Simulation summary

formula, system, method, remark, result
a-HfSiO4, "reaction Si-O + HBr → Si-Br + H-O of one molecule with one Si-O bond, at one 1.6 Å bond picked for a low transition state and for a low product, with the attacked Si bonded to 4 O, and the leaving O to 2 Si at an angle of 130° to the bond, at the transition state", r2SCAN+rVV10, a learned potential made the glass; other bonds change too; the highest of 2 saddles; the attacked bond doesn't fully break; a higher saddle may lie on the way, magnitude of the imaginary frequency with all other glass atoms fixed 235 cm^-1; r(Si_attacked–O_leaving) 1.63 Å; distance between the attacked Si and the Br of the molecule 3.36 Å; distance between the Br of the molecule and the transferred H 1.47 Å; distance d(O–H) between the leaving and transferred atoms 1.60 Å
a-As2Se3, "reaction As-Se + H2 → As-H + H-Se of one molecule with one As-Se bond, at one 2.46 Å bond picked as typical, with the attacked As bonded to 3 Se, and the leaving Se to 1 Se and 1 As at an angle of 108° to the bond, at the transition state", r2SCAN+rVV10, a learned potential made the glass; other bonds change too, magnitude of the imaginary frequency with all other glass atoms fixed 575 cm^-1; r(As_attacked–Se_leaving) 3.24 Å; separation between the As under attack and the incoming molecule's attacking H 1.98 Å; H–H separation between the attacking and transferring atoms of the molecule 0.84 Å; distance d(Se–H) between the leaving and transferred atoms 1.96 Å
a-Si2N2O, "reaction Si-N + CH3OH → Si-OCH3 + H-N of one molecule with one Si-N bond, at one 1.69 Å bond picked as typical, with the attacked Si bonded to 1 O and 3 N, and the leaving N to 3 Si at angles of 90° and 156° to the bond, at the transition state", r2SCAN+rVV10, a learned potential made the glass; the attacked bond doesn't fully break, magnitude of the imaginary frequency with all other glass atoms fixed 707 cm^-1; r(Si_attacked–N_leaving) 1.83 Å; distance between the attacked Si and the O of the molecule 1.92 Å; distance between the O of the molecule and the transferred H 1.28 Å; distance d(N–H) between the leaving and transferred atoms 1.22 Å
a-WO3, "reaction W-O + HBr → W-Br + H-O of one molecule with one W-O bond, at one 1.91 Å bond picked as typical, with the attacked W bonded to 5 O, and the leaving O to 2 W at an angle of 108° to the bond, at the transition state", r2SCAN+rVV10, "a learned potential made the glass; its cells are open ones, with large voids; the attacked bond doesn't fully break", magnitude of the imaginary frequency with all other glass atoms fixed 721 cm^-1; r(W_attacked–O_leaving) 2.00 Å; distance between the attacked W and the Br of the molecule 2.89 Å; distance between the Br of the molecule and the transferred H 1.62 Å; distance d(O–H) between the leaving and transferred atoms 1.37 Å
a-Hf2Si2O5N2, "reaction Si-N + HCl → Si-Cl + H-N of one molecule with one Si-N bond, at one 1.7 Å bond picked for a low transition state, with the attacked Si bonded to 3 O and 1 N, and the leaving N to 2 Si and 2 Hf at angles of 88°, 121° and 142° to the bond, at the transition state", r2SCAN+rVV10, a learned potential made the glass; the highest of 2 saddles; the attacked bond doesn't fully break, magnitude of the imaginary frequency with all other glass atoms fixed 259 cm^-1; r(Si_attacked–N_leaving) 1.74 Å; distance between the attacked Si and the Cl of the molecule 2.88 Å; distance between the Cl of the molecule and the transferred H 1.42 Å; distance d(N–H) between the leaving and transferred atoms 1.46 Å
amorphous Zn2SiO4, "reaction Zn-O + H2 → Zn-H + H-O of one molecule with one Zn-O bond, at one 3.36 Å bond picked for a low transition state, with the attacked Zn bonded to 3 O, and the leaving O to 1 Si and 2 Zn at angles of 65°, 113° and 139° to the bond, at the transition state", r2SCAN+rVV10, a learned potential made the glass; other bonds change too; reducing the cations instead may be far more favourable; the attacked bond doesn't fully break; a higher saddle may lie on the way, magnitude of the imaginary frequency with all other glass atoms fixed 495 cm^-1; r(Zn_attacked–O_leaving) 3.05 Å; separation between the Zn under attack and the incoming molecule's attacking H 1.71 Å; H–H separation between the attacking and transferring atoms of the molecule 0.97 Å; distance d(O–H) between the leaving and transferred atoms 1.31 Å